WOF4 adsorbed on Si-terminated tetragonal WSi2(112) precovered with 7.2 H per nm², 1.24 nm² cell by rev-vdW-DF2 => longest W-F bond length within the adsorbate 1.88 Å, W-O bond length within the adsorbate 1.69 Å